Compound; Space group; Case; Functional; Length of the defect's H-Ta bond [Å]
HfZrO4 (HZO); Pc; complex of a tantalum-for-hafnium substitution and hydrogen in an interstitial position (Ta_Hf–H_i), polar orthorhombic phase, alternating Hf and Zr (001) layers, charge state -1, C1 symmetry; HSE06 at r²SCAN's lattice; 1.818